Calculated properties

* Ru in P6₃/mmc, cleavage fracture on a (0001) plane decorated with Mo_Ru substitutional defects, Mo coverage 3.95 atoms nm⁻² or 1 per 4 primitive 1×1 cells, no net cell charge, cleavage through a 2.13 Å interlayer gap: r²SCAN+rVV10 on r²SCAN geometries (remark: the same calculation in r2SCAN missed its lab check) change in the relaxed work of separation per Mo atom (its segregation energy from the crystal to the new surface, negative if it embrittles) 0.05 eV, relative change in the relaxed work of separation (from the pure crystal's) 0.5 %